Calculated properties

[optB88-vdW] (11-20)-oriented WC-type CrC surface, 6.7 Å thick (remark: doubtful): work function = 4.33 eV
[DFT-LDA] (001)-oriented MgAl surface (space group Fd-3m, No. 227), 10.6 Å thick (remark: doubtful: the k-mesh, or the interpolation on it, may be too coarse): work function = 4.06 eV
[DFT (PBE)] (001)-oriented Ta3Ge5Si surface (space group C2, No. 5), 20.3 Å thick: work function = 4.43 eV
[r²SCAN+rVV10] B20 NiSi (space group P213), (001) surface, 8.9 Å film: work function = 4.86 eV [experiment: NiSi (Pnma): work function 4.82 eV]
[DFT (PBEsol)] (001)-oriented Co2Pd surface (space group Immm, No. 71), 7.9 Å thick: work function = 4.28 eV
[vdW-DF-cx] Fe3Ni2 (space group Immm), (001) surface, 13.3 Å film: work function = 3.94 eV
[revPBE] TiPtSi2 (space group Pmn21), (010) surface, 11.2 Å film: work function = 3.82 eV
[DFT-LDA] (11-20)-oriented InNbSi2 surface (space group R3m, No. 160), 6.9 Å thick: work function = 4.58 eV
[DFT (r2SCAN)] (110)-oriented CoNiGeSi surface (space group Pmm2, No. 25), 6.7 Å thick: work function = 4.77 eV
[DFT (r2SCAN)] (11-20)-oriented SnPb2SeTe2 surface (space group P-3m1, No. 164), 6.6 Å thick: work function = 4.30 eV
[DFT (PBEsol)] (0001)-oriented Hg3Li surface (space group P6_3/mmc, No. 194), 4.8 Å thick: work function = 3.80 eV
[RPBE] (111)-oriented Ru3Sb surface (space group Pm-3m, No. 221), 4.5 Å thick: work function = 4.01 eV
[DFT (PBEsol)] (110)-oriented MgLiSn surface (space group F-43m, No. 216), 4.5 Å thick: work function = 3.44 eV
[DFT (PBEsol)] AlSb, (110) surface slab, approximately 13 Å thick, with N on the outermost Sb sites: work function = 4.73 eV
[DFT (PBEsol)] (100)-oriented OsS2 surface (space group Pnnm, No. 58), 9.0 Å thick: work function = 4.99 eV
[DFT-LDA] (010)-oriented PdNiGaAs surface (space group Pmn2_1, No. 31), 11.3 Å thick: work function = 4.99 eV
[optB88-vdW] (11-20)-oriented TiTaCAl surface (space group R3m, No. 160), 4.6 Å thick: work function = 4.06 eV
[optB88-vdW] (010)-oriented Zr2NbCN2 surface (space group Imm2, No. 44), 4.5 Å thick: work function = 3.05 eV
[DFT (r2SCAN)] (10-10)-oriented hexagonal close-packed Y surface, 6.2 Å thick: work function = 3.32 eV [experiment: Y (hcp, P63/mmc): work function 3.1 eV (polycrystal)]
[DFT (PBE)] La2NiSi3 (space group P-6m2), (11-20) surface, 6.0 Å film: work function = 3.45 eV
[DFT (PBEsol)] (010)-oriented YTaSi2 surface (space group Pmc2_1, No. 26), 5.3 Å thick: work function = 3.47 eV
[DFT (PBE)] (001)-oriented B19 TiPt surface (space group Pmma, No. 51), 9.6 Å thick: work function = 3.45 eV
[DFT-LDA] (100)-oriented Sc4AlN5 surface (space group C2/m, No. 12), 18.2 Å thick: work function = 3.39 eV
[AM05] (10-10)-oriented HfTi2N3 surface (space group P-3m1, No. 164), 7.9 Å thick: work function = 3.64 eV
[PW91] Nb2RhGa (space group Pmmm), (110) surface, 11.6 Å film: work function = 4.69 eV
[DFT (PBE)] (11-20)-oriented YTaC2 surface (space group R-3m, No. 166), 4.9 Å thick: work function = 3.50 eV
[DFT (r2SCAN)] (100)-oriented CaMn2Ge2 surface (space group I4/mmm, No. 139), 7.9 Å thick (remark: doubtful): work function = 3.90 eV
[DFT (PBE)] (110)-oriented FeCo2Si surface (space group Fm-3m, No. 225), 5.9 Å thick: work function = 4.81 eV
[DFT (PBEsol)] (100)-oriented Cs2CuNbSe4 surface (space group Fddd, No. 70), 7.1 Å thick: work function = 3.74 eV
[DFT-LDA] GeTe, (100) surface slab, approximately 12 Å thick, with Cd on the outermost Ge sites: work function = 4.99 eV
[DFT (PBEsol)] (100)-oriented K3AuGe4 surface (space group Pmmn, No. 59), 9.9 Å thick: work function = 2.95 eV
[DFT (PBEsol)] (100)-oriented Hf5ZrN6 surface (space group C2/m, No. 12), 9.7 Å thick: work function = 3.10 eV